An In atom (bonded to 6 O at 2.16 to 2.47 Å) in amorphous In-Ga-Zn oxide (In:Ga:Zn = 1:4:1) (defect-free, quenched sample 4) was studied in HSE06 on r2SCAN geometries (remark: such values missed their lab check, which had only other elements; a learned potential made the glass), where its ¹¹⁵In quadrupolar coupling constant C_Q equals 263 MHz.